{"compound": "InGa₂Sb₃", "space_group": "P6₃mc", "method": "GGA-PBEsol", "compression modulus [GPa]": 47}
{"compound": "NaLiSrSiO₄", "space_group": "I-4", "method": "GGA-PBEsol", "compression modulus [GPa]": 88}